Calculated properties

crystal & symmetry & case & method & remark & result & lab value \\
\hline
tetragonal aluminum nitride (AlN) & P4$_2$/mnm, No. 136 & temperature: 300 & r2SCAN & - & lattice thermal conductivity along the most conductive direction at 300 K (BTE, r2SCAN) 320.48 W/m-K; Tr(κ$_L$)/3 of the isotopically pure material at 300 K (BTE, r2SCAN functional) 251.22 W/m-K; τ$_{4ph}$⁻¹/τ$_{tot}$⁻¹ for heat-carrying modes (r2SCAN-BTE, T = 300 K) 2.0 %; κ-weighted median phonon MFP (r2SCAN, BTE, 300 K) 306.1 nm; lattice thermal conductivity along the a axis at 300 K from the Boltzmann transport equation with r2SCAN 216.24 W/m-K; κ$_L$ along b at 300 K (r2SCAN, phonon BTE) 216.24 W/m-K & AlN (wurtzite, P63mc): thermal conductivity = 2.85 W/(cm K) (300 K, highest measured value) \\
tetragonal beryllium hydride (BeH$_2$) & I$\bar{4}$2d, No. 122 & temperature: 300 & r2SCAN & - & lattice thermal conductivity along the most conductive direction at 300 K (BTE, r2SCAN) 23.53 W/m-K; Tr(κ$_L$)/3 of the isotopically pure material at 300 K (BTE, r2SCAN functional) 22.65 W/m-K; τ$_{4ph}$⁻¹/τ$_{tot}$⁻¹ for heat-carrying modes (r2SCAN-BTE, T = 300 K) 29.0 %; κ-weighted median phonon MFP (r2SCAN, BTE, 300 K) 19.5 nm; lattice thermal conductivity along the a axis at 300 K from the Boltzmann transport equation with r2SCAN 23.53 W/m-K; κ$_L$ along b at 300 K (r2SCAN, phonon BTE) 23.53 W/m-K & - \\
monoclinic AsS$_2$ & P2$_1$, No. 4 & - & r2SCAN+rVV10 & - & lattice thermal conductivity along the most conductive direction at 300 K (BTE, r2SCAN) 2.37 W/m-K & - \\
zircon-type tantalum borate & - & temperature: 300 & r2SCAN & - & lattice thermal conductivity along the most conductive direction at 300 K (BTE, r2SCAN) 51.99 W/m-K; Tr(κ$_L$)/3 of the isotopically pure material at 300 K (BTE, r2SCAN functional) 46.29 W/m-K; τ$_{4ph}$⁻¹/τ$_{tot}$⁻¹ for heat-carrying modes (r2SCAN-BTE, T = 300 K) 2.2 %; κ-weighted median phonon MFP (r2SCAN, BTE, 300 K) 182.5 nm; lattice thermal conductivity along the a axis at 300 K from the Boltzmann transport equation with r2SCAN 43.20 W/m-K; κ$_L$ along b at 300 K (r2SCAN, phonon BTE) 43.20 W/m-K & - \\
rhombohedral NiO$_3$Pd & R$\bar{3}$, No. 148 & temperature: 300 & r2SCAN & without scattering by spins & lattice thermal conductivity along the most conductive direction at 300 K (BTE, r2SCAN) 27.91 W/m-K; Tr(κ$_L$)/3 of the isotopically pure material at 300 K (BTE, r2SCAN functional) 26.49 W/m-K; lattice thermal conductivity along the a axis at 300 K from the Boltzmann transport equation with r2SCAN 27.91 W/m-K; κ$_L$ along b at 300 K (r2SCAN, phonon BTE) 27.91 W/m-K; κ$_L$,c(300 K) from DFT (r2SCAN) + phonon BTE 21.36 W/m-K & - \\
orthorhombic BeP$_2$Si & Pca2$_1$, No. 29 & temperature: 300 & r2SCAN & - & lattice thermal conductivity along the most conductive direction at 300 K (BTE, r2SCAN) 99.84 W/m-K; Tr(κ$_L$)/3 of the isotopically pure material at 300 K (BTE, r2SCAN functional) 93.78 W/m-K; τ$_{4ph}$⁻¹/τ$_{tot}$⁻¹ for heat-carrying modes (r2SCAN-BTE, T = 300 K) 4.3 %; κ-weighted median phonon MFP (r2SCAN, BTE, 300 K) 570.4 nm; lattice thermal conductivity along the a axis at 300 K from the Boltzmann transport equation with r2SCAN 99.84 W/m-K; κ$_L$ along b at 300 K (r2SCAN, phonon BTE) 93.86 W/m-K & - \\
rhombohedral Ge$_4$Li$_3$MoNb$_3$Ru$_4$ & R3m, No. 160 & temperature: 300 & r2SCAN & - & lattice thermal conductivity along the most conductive direction at 300 K (BTE, r2SCAN) 20.47 W/m-K; Tr(κ$_L$)/3 of the isotopically pure material at 300 K (BTE, r2SCAN functional) 20.60 W/m-K; τ$_{4ph}$⁻¹/τ$_{tot}$⁻¹ for heat-carrying modes (r2SCAN-BTE, T = 300 K) 4.5 %; κ-weighted median phonon MFP (r2SCAN, BTE, 300 K) 54.7 nm; lattice thermal conductivity along the a axis at 300 K from the Boltzmann transport equation with r2SCAN 20.47 W/m-K; κ$_L$ along b at 300 K (r2SCAN, phonon BTE) 20.47 W/m-K & - \\
Cs4BiSb3 & P-1 & - & r2SCAN & - & lattice thermal conductivity along the most conductive direction at 300 K (BTE, r2SCAN) 0.44 W/m-K & - \\
rhombohedral AsCu$_3$O$_6$Zn$_2$ & R$\bar{3}$c, No. 167 & temperature: 300 & r2SCAN & - & lattice thermal conductivity along the most conductive direction at 300 K (BTE, r2SCAN) 8.52 W/m-K; Tr(κ$_L$)/3 of the isotopically pure material at 300 K (BTE, r2SCAN functional) 8.26 W/m-K; τ$_{4ph}$⁻¹/τ$_{tot}$⁻¹ for heat-carrying modes (r2SCAN-BTE, T = 300 K) 13.2 %; κ-weighted median phonon MFP (r2SCAN, BTE, 300 K) 62.6 nm; lattice thermal conductivity along the a axis at 300 K from the Boltzmann transport equation with r2SCAN 8.52 W/m-K; κ$_L$ along b at 300 K (r2SCAN, phonon BTE) 8.52 W/m-K & - \\
monoclinic CoGeO$_6$Tb$_2$ & P2$_1$/c, No. 14 & temperature: 300 & r2SCAN+rVV10 & without scattering by spins & lattice thermal conductivity along the most conductive direction at 300 K (BTE, r2SCAN) 7.53 W/m-K; Tr(κ$_L$)/3 of the isotopically pure material at 300 K (BTE, r2SCAN functional) 6.92 W/m-K; lattice thermal conductivity along the a axis at 300 K from the Boltzmann transport equation with r2SCAN 6.80 W/m-K; κ$_L$ along b at 300 K (r2SCAN, phonon BTE) 6.44 W/m-K; κ$_L$,c(300 K) from DFT (r2SCAN) + phonon BTE 7.48 W/m-K & - \\
BeGa2GeN4 & Pmn21 & - & r2SCAN & - & lattice thermal conductivity along the most conductive direction at 300 K (BTE, r2SCAN) 67.53 W/m-K; κ$_L$(isotopically pure)/κ$_L$(natural) − 1 (r2SCAN, 300 K) 12.6 % & - \\
trigonal AlLaO$_6$Te & P312, No. 149 & temperature: 300 & r2SCAN & - & lattice thermal conductivity along the most conductive direction at 300 K (BTE, r2SCAN) 8.82 W/m-K; Tr(κ$_L$)/3 of the isotopically pure material at 300 K (BTE, r2SCAN functional) 8.34 W/m-K; τ$_{4ph}$⁻¹/τ$_{tot}$⁻¹ for heat-carrying modes (r2SCAN-BTE, T = 300 K) 3.9 %; κ-weighted median phonon MFP (r2SCAN, BTE, 300 K) 30.1 nm; lattice thermal conductivity along the a axis at 300 K from the Boltzmann transport equation with r2SCAN 8.82 W/m-K; κ$_L$ along b at 300 K (r2SCAN, phonon BTE) 8.82 W/m-K & - \\
WFeGe & F-43m & temperature: 300 & r2SCAN & - & lattice thermal conductivity along the most conductive direction at 300 K (BTE, r2SCAN) 33.81 W/m-K; Tr(κ$_L$)/3 of the isotopically pure material at 300 K (BTE, r2SCAN functional) 35.43 W/m-K; τ$_{4ph}$⁻¹/τ$_{tot}$⁻¹ for heat-carrying modes (r2SCAN-BTE, T = 300 K) 2.0 %; κ-weighted median phonon MFP (r2SCAN, BTE, 300 K) 114.9 nm; lattice thermal conductivity along the a axis at 300 K from the Boltzmann transport equation with r2SCAN 33.81 W/m-K; κ$_L$ along b at 300 K (r2SCAN, phonon BTE) 33.81 W/m-K & - \\
orthorhombic ordered Cd$_{0.5}$Zn$_{0.5}$Sb & Pca2$_1$, No. 29 & temperature: 300 & r2SCAN+rVV10 & - & lattice thermal conductivity along the most conductive direction at 300 K (BTE, r2SCAN) 0.66 W/m-K; Tr(κ$_L$)/3 of the isotopically pure material at 300 K (BTE, r2SCAN functional) 0.58 W/m-K; τ$_{4ph}$⁻¹/τ$_{tot}$⁻¹ for heat-carrying modes (r2SCAN-BTE, T = 300 K) 30.2 %; κ-weighted median phonon MFP (r2SCAN, BTE, 300 K) 28.0 nm; lattice thermal conductivity along the a axis at 300 K from the Boltzmann transport equation with r2SCAN 0.61 W/m-K; κ$_L$ along b at 300 K (r2SCAN, phonon BTE) 0.47 W/m-K & - \\
ScSbTe3 & C2/c & temperature: 300 & r2SCAN+rVV10 & - & lattice thermal conductivity along the most conductive direction at 300 K (BTE, r2SCAN) 1.57 W/m-K; Tr(κ$_L$)/3 of the isotopically pure material at 300 K (BTE, r2SCAN functional) 1.35 W/m-K; τ$_{4ph}$⁻¹/τ$_{tot}$⁻¹ for heat-carrying modes (r2SCAN-BTE, T = 300 K) 7.4 %; κ-weighted median phonon MFP (r2SCAN, BTE, 300 K) 35.6 nm; lattice thermal conductivity along the a axis at 300 K from the Boltzmann transport equation with r2SCAN 0.99 W/m-K; κ$_L$ along b at 300 K (r2SCAN, phonon BTE) 1.47 W/m-K & - \\
cubic ordered Mg$_{0.75}$Hg$_{0.25}$Po & P$\bar{4}$3m, No. 215 & temperature: 300 & r2SCAN+rVV10 & - & lattice thermal conductivity along the most conductive direction at 300 K (BTE, r2SCAN) 0.80 W/m-K; Tr(κ$_L$)/3 of the isotopically pure material at 300 K (BTE, r2SCAN functional) 0.80 W/m-K; four-phonon contribution to the total scattering rate of heat-carrying phonons at 300 K (dispersion-corrected r2SCAN) 35 %; κ-weighted median phonon MFP (r2SCAN, BTE, 300 K) 7.6 nm; lattice thermal conductivity along the a axis at 300 K from the Boltzmann transport equation with r2SCAN 0.80 W/m-K; κ$_L$ along b at 300 K (r2SCAN, phonon BTE) 0.80 W/m-K & - \\
orthorhombic Au$_2$BaS$_4$Sn & I222, No. 23 & - & r2SCAN+rVV10 & - & lattice thermal conductivity along the most conductive direction at 300 K (BTE, r2SCAN) 1.69 W/m-K & - \\
tetragonal Al$_3$LiSb$_2$Te$_2$ & P$\bar{4}$m2, No. 115 & temperature: 300 & r2SCAN+rVV10 & - & lattice thermal conductivity along the most conductive direction at 300 K (BTE, r2SCAN) 17.88 W/m-K; Tr(κ$_L$)/3 of the isotopically pure material at 300 K (BTE, r2SCAN functional) 14.71 W/m-K; τ$_{4ph}$⁻¹/τ$_{tot}$⁻¹ for heat-carrying modes (r2SCAN-BTE, T = 300 K) 19.3 %; κ-weighted median phonon MFP (r2SCAN, BTE, 300 K) 79.3 nm; lattice thermal conductivity along the a axis at 300 K from the Boltzmann transport equation with r2SCAN 17.88 W/m-K; κ$_L$ along b at 300 K (r2SCAN, phonon BTE) 17.88 W/m-K & - \\
trigonal Al$_2$O$_6$W & P$\bar{3}$1m, No. 162 & - & r2SCAN & - & lattice thermal conductivity along the most conductive direction at 300 K (BTE, r2SCAN) 25.80 W/m-K & - \\
CuAu-I ordered In$_{0.5}$Ga$_{0.5}$As & P$\bar{4}$m2, No. 115 & temperature: 300 & r2SCAN+rVV10 & - & lattice thermal conductivity along the most conductive direction at 300 K (BTE, r2SCAN) 21.39 W/m-K; Tr(κ$_L$)/3 of the isotopically pure material at 300 K (BTE, r2SCAN functional) 20.57 W/m-K; τ$_{4ph}$⁻¹/τ$_{tot}$⁻¹ for heat-carrying modes (r2SCAN-BTE, T = 300 K) 12.8 %; κ-weighted median phonon MFP (r2SCAN, BTE, 300 K) 218.2 nm; lattice thermal conductivity along the a axis at 300 K from the Boltzmann transport equation with r2SCAN 21.39 W/m-K; κ$_L$ along b at 300 K (r2SCAN, phonon BTE) 21.39 W/m-K & In0.5Ga0.5As (alloy, F-43m): thermal conductivity = 0.05 W/(cm K) (polycrystal, lattice part, minimum of the alloy series) \\
ZrMo2O8 & C2/c & temperature: 300 & r2SCAN+rVV10 & - & lattice thermal conductivity along the most conductive direction at 300 K (BTE, r2SCAN) 8.93 W/m-K; Tr(κ$_L$)/3 of the isotopically pure material at 300 K (BTE, r2SCAN functional) 6.21 W/m-K; τ$_{4ph}$⁻¹/τ$_{tot}$⁻¹ for heat-carrying modes (r2SCAN-BTE, T = 300 K) 8.0 %; κ-weighted median phonon MFP (r2SCAN, BTE, 300 K) 40.8 nm; lattice thermal conductivity along the a axis at 300 K from the Boltzmann transport equation with r2SCAN 2.66 W/m-K; κ$_L$ along b at 300 K (r2SCAN, phonon BTE) 7.45 W/m-K & - \\
rhombohedral Bi2Te3 & R-3m & - & r2SCAN+rVV10 & - & lattice thermal conductivity along the most conductive direction at 300 K (BTE, r2SCAN) 2.20 W/m-K & - \\
CoAlO3 & R3c & temperature: 300 & r2SCAN & - & lattice thermal conductivity along the most conductive direction at 300 K (BTE, r2SCAN) 68.46 W/m-K; Tr(κ$_L$)/3 of the isotopically pure material at 300 K (BTE, r2SCAN functional) 60.42 W/m-K; τ$_{4ph}$⁻¹/τ$_{tot}$⁻¹ for heat-carrying modes (r2SCAN-BTE, T = 300 K) 1.6 %; κ-weighted median phonon MFP (r2SCAN, BTE, 300 K) 115.5 nm; lattice thermal conductivity along the a axis at 300 K from the Boltzmann transport equation with r2SCAN 56.30 W/m-K; κ$_L$ along b at 300 K (r2SCAN, phonon BTE) 56.30 W/m-K & - \\
PbRh2O4 & P21/m & temperature: 300 & r2SCAN & - & lattice thermal conductivity along the most conductive direction at 300 K (BTE, r2SCAN) 19.06 W/m-K; Tr(κ$_L$)/3 of the isotopically pure material at 300 K (BTE, r2SCAN functional) 13.22 W/m-K; τ$_{4ph}$⁻¹/τ$_{tot}$⁻¹ for heat-carrying modes (r2SCAN-BTE, T = 300 K) 7.1 %; κ-weighted median phonon MFP (r2SCAN, BTE, 300 K) 20.6 nm; lattice thermal conductivity along the a axis at 300 K from the Boltzmann transport equation with r2SCAN 17.76 W/m-K; κ$_L$ along b at 300 K (r2SCAN, phonon BTE) 19.06 W/m-K & - \\
orthorhombic Ir$_3$O$_{20}$Sn$_7$ & Cmmm, No. 65 & temperature: 300 & r2SCAN & without scattering by spins & lattice thermal conductivity along the most conductive direction at 300 K (BTE, r2SCAN) 35.07 W/m-K; Tr(κ$_L$)/3 of the isotopically pure material at 300 K (BTE, r2SCAN functional) 30.68 W/m-K; lattice thermal conductivity along the a axis at 300 K from the Boltzmann transport equation with r2SCAN 26.82 W/m-K; κ$_L$ along b at 300 K (r2SCAN, phonon BTE) 27.13 W/m-K; κ$_L$,c(300 K) from DFT (r2SCAN) + phonon BTE 35.07 W/m-K & - \\
cubic BeMg$_3$Te$_4$ & P$\bar{4}$3m, No. 215 & temperature: 300 & r2SCAN+rVV10 & - & lattice thermal conductivity along the most conductive direction at 300 K (BTE, r2SCAN) 13.45 W/m-K; Tr(κ$_L$)/3 of the isotopically pure material at 300 K (BTE, r2SCAN functional) 14.52 W/m-K; τ$_{4ph}$⁻¹/τ$_{tot}$⁻¹ for heat-carrying modes (r2SCAN-BTE, T = 300 K) 17.8 %; κ-weighted median phonon MFP (r2SCAN, BTE, 300 K) 111.3 nm; lattice thermal conductivity along the a axis at 300 K from the Boltzmann transport equation with r2SCAN 13.45 W/m-K; κ$_L$ along b at 300 K (r2SCAN, phonon BTE) 13.45 W/m-K & - \\
tetragonal Sb$_2$Zn & P4$_1$2$_1$2, No. 92 & temperature: 300 & r2SCAN+rVV10 & - & lattice thermal conductivity along the most conductive direction at 300 K (BTE, r2SCAN) 6.90 W/m-K; Tr(κ$_L$)/3 of the isotopically pure material at 300 K (BTE, r2SCAN functional) 6.37 W/m-K; τ$_{4ph}$⁻¹/τ$_{tot}$⁻¹ for heat-carrying modes (r2SCAN-BTE, T = 300 K) 9.1 %; κ-weighted median phonon MFP (r2SCAN, BTE, 300 K) 189.2 nm; lattice thermal conductivity along the a axis at 300 K from the Boltzmann transport equation with r2SCAN 6.90 W/m-K; κ$_L$ along b at 300 K (r2SCAN, phonon BTE) 6.90 W/m-K & - \\
cubic AsAuRa$_2$ & Fm$\bar{3}$m, No. 225 & temperature: 300 & r2SCAN+rVV10 & - & lattice thermal conductivity along the most conductive direction at 300 K (BTE, r2SCAN) 1.12 W/m-K; Tr(κ$_L$)/3 of the isotopically pure material at 300 K (BTE, r2SCAN functional) 1.12 W/m-K; τ$_{4ph}$⁻¹/τ$_{tot}$⁻¹ for heat-carrying modes (r2SCAN-BTE, T = 300 K) 22.4 %; κ-weighted median phonon MFP (r2SCAN, BTE, 300 K) 6.8 nm; lattice thermal conductivity along the a axis at 300 K from the Boltzmann transport equation with r2SCAN 1.12 W/m-K; κ$_L$ along b at 300 K (r2SCAN, phonon BTE) 1.12 W/m-K & - \\
trigonal Br$_6$NaScSr & P$\bar{3}$1c, No. 163 & temperature: 300 & r2SCAN & - & lattice thermal conductivity along the most conductive direction at 300 K (BTE, r2SCAN) 0.68 W/m-K; Tr(κ$_L$)/3 of the isotopically pure material at 300 K (BTE, r2SCAN functional) 0.66 W/m-K; τ$_{4ph}$⁻¹/τ$_{tot}$⁻¹ for heat-carrying modes (r2SCAN-BTE, T = 300 K) 20.2 %; κ-weighted median phonon MFP (r2SCAN, BTE, 300 K) 5.0 nm; lattice thermal conductivity along the a axis at 300 K from the Boltzmann transport equation with r2SCAN 0.65 W/m-K; κ$_L$ along b at 300 K (r2SCAN, phonon BTE) 0.65 W/m-K & - \\
tetragonal BeO$_8$SiTa$_2$ & I$\bar{4}$m2, No. 119 & temperature: 300 & r2SCAN & - & lattice thermal conductivity along the most conductive direction at 300 K (BTE, r2SCAN) 14.43 W/m-K; Tr(κ$_L$)/3 of the isotopically pure material at 300 K (BTE, r2SCAN functional) 13.90 W/m-K; τ$_{4ph}$⁻¹/τ$_{tot}$⁻¹ for heat-carrying modes (r2SCAN-BTE, T = 300 K) 3.8 %; κ-weighted median phonon MFP (r2SCAN, BTE, 300 K) 57.8 nm; lattice thermal conductivity along the a axis at 300 K from the Boltzmann transport equation with r2SCAN 14.43 W/m-K; κ$_L$ along b at 300 K (r2SCAN, phonon BTE) 14.43 W/m-K & - \\
triclinic Cs$_2$CuSTe$_3$V & P$\bar{1}$, No. 2 & - & r2SCAN & - & lattice thermal conductivity along the most conductive direction at 300 K (BTE, r2SCAN) 0.38 W/m-K & - \\
monoclinic ordered CdSe$_{1.5}$S$_{0.5}$ & P2$_1$, No. 4 & temperature: 300 & r2SCAN+rVV10 & - & lattice thermal conductivity along the most conductive direction at 300 K (BTE, r2SCAN) 1.72 W/m-K; Tr(κ$_L$)/3 of the isotopically pure material at 300 K (BTE, r2SCAN functional) 1.65 W/m-K; τ$_{4ph}$⁻¹/τ$_{tot}$⁻¹ for heat-carrying modes (r2SCAN-BTE, T = 300 K) 12.4 %; κ-weighted median phonon MFP (r2SCAN, BTE, 300 K) 28.0 nm; lattice thermal conductivity along the a axis at 300 K from the Boltzmann transport equation with r2SCAN 1.66 W/m-K; κ$_L$ along b at 300 K (r2SCAN, phonon BTE) 1.63 W/m-K & - \\